Rb2In2PbSn [P4mm, tetragonal], shear strain of +3.6% between the [001] and [110] directions by HSE06 => elastic strain energy 1.032 meV per atom, stress in shear 0.254 GPa
BaGa4 [I4/mmm, tetragonal] by PBEsol => ρ × λ parallel to the c axis 27.41 10⁻¹⁶ Ω m²
Sr2MgWO6 [P-1, triclinic] by WC (remark: doubtful: it includes the strain energy of another functional's geometry) => formation energy from the elements -2.8 eV/atom
Cd4MgTe5 [R3m] by PET-MAD-S 1.6+D3(BJ) (machine-learned potential) (remark: without LO-TO splitting) => highest Γ-point phonon frequency 279 1/cm